Q: What does rev-vdW-DF2 give for Rh(C2H5)(CO)2* + H* -> Rh(CO)2* + C2H6* on Al/Rh-terminated RhAl (110)?
A: The Rh-C bond length in the transition state (breaking bond) is 2.18 angstrom, the r(C···H) of the newly forming bond in the transition structure is 1.79 angstrom, the absolute value of the transition-state imaginary frequency, frozen slab is 576 cm^-1, the net Bader charge of the adsorbate at the transition state is -0.91 e and the zero-point energy contribution to the forward activation barrier is 0.02 eV.